DFT results

H at an interstitial site in amorphous Sn-Zn oxide (Sn:Zn = 1:1 at. ratio), charge +1, as a hydroxyl whose O is bonded to Zn at 2.01 Å, Sn at 2.01 Å, with the next O 1.66 Å from H; DFT-r2SCAN (remark: a learned potential made the glass; this method's wavenumbers just missed their lab check); harmonic O-H stretch wavenumber 2973 cm-1; O-H bond length 1.002 Å; Bader charge of H 0.63 e